1. niobium disilicide in No. 180, silicon atoms randomly occupying niobium lattice sites, 37% of Nb sites, equivalent to 12.2 per 100 total lattice sites: PBEsol (remark: the lattice partly rebuilt itself on relaxing) typical distance from Nb to the nearest Nb 3.24 Å, typical distance from Nb to the nearest Si 2.59 Å, typical distance from Si to the nearest Si 2.45 Å